Calculated properties

DFT (r2SCAN) predicts that a 2D sheet of Cr2S2Se (bilayer, one layer rotated by 180°, S directly above Cr) has a net magnetic moment μ of 1.20 μB/atom. DFT (PBE) gives trigonal ordered MnNiSe0.5S0.5Te (P3m1, #156) (m/n superlattice, m = 2, n = 2) (remark: doubtful) a net magnetic moment μ of 0.79 μB/atom. DFT-LDA gives a 2D sheet of CoO2 a net magnetic moment μ of 0.32 μB/atom. DFT (r2SCAN) predicts that orthorhombic VGeO4 (Cmmm, #65) (m/n superlattice, m = 1, n = 1) has a net magnetic moment μ of 0.17 μB/atom. SCAN gives orthorhombic FeCoNi2B4 (Pmm2, #25) (m/n superlattice, m = 1, n = 1) a net magnetic moment μ of 0.24 μB/atom. DFT (PBEsol) predicts that double perovskite Ba2MnWO6 has a net magnetic moment μ of 0.50 μB/atom. BLYP gives Cu3RhN (Pm-3m) a net magnetic moment μ of 0.07 μB/atom. DFT (PBE) gives Eu4SeSTe2 (P4/mmm) (1 + 1 superlattice) a net magnetic moment μ of 3.50 μB/atom. DFT-LDA predicts that SbAsFeGaO6 (R3) (1 + 1 superlattice) (remark: not the ground state) has a net magnetic moment μ of 0.50 μB/atom. DFT (PBE) gives orthorhombic MnFe3Ni3Co (Amm2, #38) (m/n superlattice, m = 1, n = 1) a net magnetic moment μ of 1.91 μB/atom. DFT (r2SCAN) gives trigonal MnFeNi2Ge2 (P-3m1, #164) (m/n superlattice, m = 1, n = 1) a net magnetic moment μ of 1.07 μB/atom. Measurements on TiCo2Sn (Fm-3m) find a saturation moment per atom of 0.482 μB (at 4.2 or 5 K). DFT (PBEsol) predicts that full-Heusler TiCo2Sn has a net magnetic moment μ of 0.50 μB/atom.